First-principles data

According to r2SCAN+D3(BJ), Sc2YH3I6 (Cm) has an average bond length from Sc to its 3 closest atoms of 2.191 Å and an average bond length from Y to its 3 closest atoms of 2.311 Å.